InLiRb2Br2Cl4 in P-1; PBEsol; static relative permittivity: 9.2
Be4CsP3 in P4/mmm, +2% uniaxial deformation along [100], cell otherwise fixed; r2SCAN (remark: doubtful); static relative permittivity: 16.4
Mg3SSeTe in Cm; r2SCAN; static relative permittivity: 7.0
CaB2O4 in Cccm; r²SCAN+D3(BJ); static relative permittivity: 7.5